Computed values

Within r2SCAN meta-GGA, rhombohedral FrPd2O3 (R-3m, no. 166) is found to have a ΔE_hull of 0.0 meV/atom, a theoretical density of 6.93 g/cc and an E_form (SOC) of -0.850 eV atom⁻¹.